Calculated properties

compound, case, functional, remark, result
"thermal ALD of Mo3Si on Si-terminated Mo3Si(110) from MoH2Cp2, then SiH4, then H2", "doses: 10 Pa for 2 s then 100 Pa for 10 s then 100 Pa for 10 s, with 5 s purges", a mean-field microkinetic model on r²SCAN+rVV10//rev-vdW-DF2 (worse than guessing on published processes), "this model missed its lab check; growth from the precursor alone may be false; the model has no sink for the precursor's carbon, so any that stays limits growth; no growth of Mo3Si; that may be false, as this functional puts deposition too far uphill", net Mo growth per cycle (100 °C) 0.00 atoms/nm²; net Si growth per cycle (100 °C) 0.00 atoms/nm²
"thermal atomic layer deposition of Mo₅Si₃ from MoOCl₄, followed by SiHCl₃ and then H₂, on the Si-terminated Mo₅Si₃(110) surface", "doses: 10 Pa for 2 s then 100 Pa for 10 s then 100 Pa for 10 s, with 5 s purges", a mean-field microkinetic model on RPBE//rev-vdW-DF2 (worse than guessing on published processes), "this model missed its lab check; some by-products' volatility is assumed; saturation is unsure, as dense layers rebuild the surface; no growth of Mo5Si3; that may be false, as this functional puts deposition too far uphill", net Mo growth per cycle (200 °C) 0.00 atoms/nm²; net Si growth per cycle (200 °C) 0.00 atoms/nm²
thermal Mo(PF₃)₆/SiH₄ ALD of MoSi₂ on tetragonal MoSi₂(110) with Mo/Si termination, "doses: 10 Pa for 2 s then 100 Pa for 10 s, with 5 s purges", a mean-field microkinetic model on RPBE//rev-vdW-DF2 (worse than guessing on published processes), "this model missed its lab check; no growth of MoSi2; that may be false, as this functional puts deposition too far uphill", net Mo growth per cycle (400 °C) 0.00 atoms/nm²; net Si growth per cycle (400 °C) 0.00 atoms/nm²